Computed values

* (211) Al4BiSb3 surface [I-42m]: r²SCAN+rVV10 E_surf 0.78 J/m²
* LiIO3 [Pnma], (001) surface: r2SCAN E_surf 0.33 J/m²
* AlF3 [Fd-3m], (111) surface: r2SCAN E_surf 0.87 J/m²
* PbTi8Ge15O48 [P1], (1-10) surface: r2SCAN E_surf 0.69 J/m²
* (331) half-Heusler ScRhTe surface: r²SCAN+rVV10 (remark: may be polar) E_surf 1.49 J/m²
* (010) CsLaZnTe3 surface [Cmcm]: r²SCAN+rVV10 E_surf 0.28 J/m²
* (100) CdPtO2(OH)2 surface [C2/c]: r²SCAN+rVV10 E_surf 0.47 J/m²
* (11-1) Hf(CN2)2 surface [C2/c]: r2SCAN E_surf 0.36 J/m²
* (183) LiSr4AgAs2Te2 surface [Pmmn]: r²SCAN+rVV10 E_surf 0.77 J/m²
* (010) CsGaTe2 surface [C2/c]: r²SCAN+rVV10 E_surf 0.16 J/m²
* (031) Co3AlSi5 surface [Imm2], spin polarization neglected: r2SCAN E_surf 1.66 J/m²
* (113) Sc3Cu4Au surface [P4/mmm]: r2SCAN E_surf 1.48 J/m²
* Pt2Si [I4/mmm], (112) surface: r2SCAN E_surf 1.52 J/m²
* (100) scheelite-type LiLuF4 surface: r2SCAN E_surf 0.73 J/m²
* (010) ordered Sr0.25Ca0.75Lu2O4 surface [Pmn2_1]: r2SCAN E_surf 1.07 J/m²
* (103) MnNi3Al4 surface [P4/mmm]: r2SCAN E_surf 1.86 J/m²
* (010) ScNiB2 surface [Cmcm], spin polarization neglected: r2SCAN E_surf 2.64 J/m²
* (010) ordered AlSb0.75As0.25 surface [Pmn2_1]: r²SCAN+rVV10 E_surf 0.71 J/m²
* (10-14) NiTh(BO3)2 surface [R-3]: r²SCAN+U E_surf 0.82 J/m²
* Hf4N [P-3m1], (01-12) surface: r2SCAN E_surf 1.84 J/m²
* (001) Ge3Se5 surface [Pmmn]: r2SCAN E_surf 0.06 J/m²
* (312) CaAu2O2 surface [I4_1/amd]: r²SCAN+rVV10 (remark: perhaps lowered by a distortion) E_surf 0.80 J/m²
* Na2TaNbTe4 [P-6m2], (10-12) surface: r²SCAN+rVV10 (remark: may be polar) E_surf 0.60 J/m²
* (111) ScRu2Sb surface [Fm-3m]: r²SCAN+rVV10 E_surf 2.61 J/m²